Computed values

Compound  Case  Functional  Remark  Result
p(2×2) asymmetric-dimer phase of clean Si₀.₅Ge₀.₅(100)  C atom (in C4H10AlO; bonded to H, O and 2 C) of reacted AlMe2(OiPr) (split into C4H10AlO (on Ge and Si) and CH3 (on Si)), coverage 0.82 per nm²  PBEsol ΔSCF on r2SCAN+rVV10 geometries  its lab check passed, but had no case like this; one random arrangement of the alloy; other products may be lower; less sure, as electrons probably drifted into a level that the hole pulls down  core-level C 1s binding energy (from the vacuum level of the adsorbate-free surface, calibrated to one measured line) 292.06 eV
wet-chemical Si-H bond oxidation by aqueous H₂O₂ in a Si(SiH₃)₃-H cluster representing silicon  no further explicit waters, etchant at 1 mol/L, one-step oxidation  ωB97M-V/SMD//B3LYP-D4  this method missed its lab check; a closed shell was kept, though an open one is lower; B3LYP-D4 and ωB97M-V disagree, so the saddle may be misplaced; probably too high, as this functional overestimates saddles with a long O-O bond  gas-phase electronic part of the Gibbs energy barrier at 25 °C 172.2 kJ/mol; continuum solvation part of the Gibbs energy barrier at 25 °C -10.2 kJ/mol; zero-point part of the Gibbs energy barrier at 25 °C -11.4 kJ/mol; thermal enthalpy part of the Gibbs energy barrier at 25 °C 4.5 kJ/mol; entropic (-TΔS) part of the Gibbs energy barrier at 25 °C 30.0 kJ/mol
interstitial H in amorphous InGaZnO4 (cooled at 270 K/ps)  168-atom sample no. 5  HSE06 (relaxed in HSE06) + transition-state theory with r2SCAN prefactors  a learned potential made the glass; the activation energy is too high, to judge by measurements  activation energy of the defect's diffusivity (charge +1, 100 to 400 °C) 0.88 eV; log10 of the diffusivity's Arrhenius prefactor in cm²/s (charge +1, 100 to 400 °C) -2.2
In-Ga-Zn oxide (amorphous, 5:1:6 metal atomic ratio)  H atom (neighbours Zn at 1.68 Å (which has 3 O), Zn at 1.77 Å (4 O); nearest O at 2.55 and 2.73 Å; H at 1.73 Å) at two interstitial H from a split H2 (charge 0; as one H on metal and a hydroxyl; the metals nearest to either H are Zn at 1.7 Å, Zn at 1.8 Å, In at 2.7 Å, Zn at 2.7 Å and Zn at 2.7 Å)  HSE06 on r2SCAN geometries  such values missed their lab check, which had only other elements; a learned potential made the glass  quadrupole coupling C_Q of ²H 0.046 MHz; field-gradient asymmetry η 0.81